Calculated properties

Ga₄NP₃ (P3m1) was studied in r²SCAN, where its E_form equals -0.36 eV per atom.